Computed values

With DFT-LDA, we obtain for the (100) face of orthorhombic Mn$_2$GaSi (#31) (5.8 Å thick) a near-Fermi-level density of states (DOS, window half-width ≈ 0.2 eV) of 0.637 states/eV per atom, a near-E$_F$ spin polarization of -54.63 % and a highest spin magnetic moment among all atomic sites of 3.415 μ_B. With DFT (PBEsol), we obtain for rhombohedral Sb (#166) (remark: doubtful) a near-Fermi-level density of states (DOS, window half-width ≈ 0.4 eV) of 0.223 states/eV per atom.